Simulation summary

Nb3Ni3C (Fd-3m), temperature: 300 by Boltzmann equation in PBEsol -> mean frequency-normalised phonon broadening at 300 K from Boltzmann transport with the PBEsol functional 1.30 %, relative contribution of phonon coherences to the lattice thermal conductivity at 300 K (BTE, PBEsol) 11.00 %